[r2SCAN+rVV10 on r2SCAN geometries] cubic Rh [#225], (111) cleavage with Zr replacing Rh atoms at the fracture plane, Zr areal density 4.0 nm⁻², i.e. 1 per 4 in-plane primitive cells, uncharged cell, interlayer spacing 2.19 Å at the cut (remark: not checked against measurements; r2SCAN probably overstates the clean faces' magnetism): change in rigid work of separation per Zr atom relative to the pure crystal = -0.07 eV, σ_max of the rigid traction–separation curve (estimated at the r²SCAN peak position) = 35.0 GPa, relative change in peak traction compared with the pure crystal, estimated at the r2SCAN peak opening = -5.7 %